DFT results

* Cd₅S₃Se₂ (space group R3m), 4 GPa: PBEsol unit cell dimension a 4.110 Å, c lattice constant 50.45 Å, crystal density 5.509 g/cm^3, average distance from each atom to its closest neighbor 2.497 Å, minimum first-shell distance around Cd 2.473 Å, maximum first-shell bond length around cadmium 2.582 Å